Computed values

| formula | space group | case | theory | remark | formation energy [eV] |
|---|---|---|---|---|---|
| hafnium titanium carbide Hf5TiC6 | #164 | neutral interstitial B atom, 36-atom cell, from the pure elements | TM | doubtful: it includes the strain energy of another functional's geometry | 1.07 |
| CaCl2H12O6 | #150 | neutral Cl vacancy defect, 42-atom cell, from the pure elements | PBEsol | - | 4.29 |
| CuN3C3H4Cl | #2 | neutral Cu on the C site (site 1 of 3), 24-atom cell, from the pure elements | rVV10 | - | 2.71 |
| Al4AsP2Sb | #38 | neutral Sb on the P site, 48-atom cell, from the pure elements | PET-OMat-S (machine-learned potential) | - | 0.98 |